DFT results

[r2SCAN+rVV10] P42/nmc tetragonal HfO2 containing 3.12% aluminum and 3.12% niobium on the metal sites, stress-free, one quasi-random Hf30AlNbO64 cell (remark: the tetragonal cell is distorted, and is tetragonal only on average; the cell is held, and may deform if free): effective polar phonon frequency ω_eff = 191 1/cm
[r2SCAN+rVV10] tetragonal Hf0.5Zr0.5O2:Si (P42/nmc, Si at 9.38% of cations), stress-free, one quasi-random Zr15Hf14Si3O64 cell (remark: the tetragonal cell is distorted, and is tetragonal only on average; the cell is held, and may deform if free): effective polar phonon frequency ω_eff = 210 1/cm
[r2SCAN+rVV10] Y-substituted ZrO2 in the tetragonal P42/nmc structure (12.5% of cation sites, filled layer by layer in adjacent planes normal to the polar phase's c axis) with charge-balancing vacancies on 3.12% of the O sublattice, stress-free, Zr28Y4O62 cell (remark: the tetragonal cell is distorted, and is tetragonal only on average; the cell is held, and may deform if free; the atoms moved further after the cell was relaxed, which leaves some stress): effective polar phonon frequency ω_eff = 252 1/cm
[r2SCAN+rVV10] wurtzite AlN alloyed with Cr at 8.33% of the cation sites, stress-free, one quasi-random Al44Cr4N48 cell (remark: the cell is held, and may deform if free): effective polar phonon wavenumber perpendicular to c = 616 1/cm, effective polar phonon frequency (∥ c) = 604 1/cm
[r2SCAN+rVV10] polar orthorhombic (Pca21) ZrO2 with La on 12.5% of the cation sites and Nb on 12.5% of the cation sites, stress-free, one quasi-random Zr24La4Nb4O64 cell (remark: the polar phase is strongly distorted; the cell is held, and may deform if free): effective polar phonon frequency ω_eff = 181 1/cm
[r2SCAN+rVV10] tetragonal (P42/nmc) ZrO2 with Ga on 6.25% of the cation sites and Nb on 6.25% of the cation sites, stress-free, one quasi-random Zr28Ga2Nb2O64 cell (remark: the cell is held, and may deform if free): effective polar phonon frequency ω_eff = 193 1/cm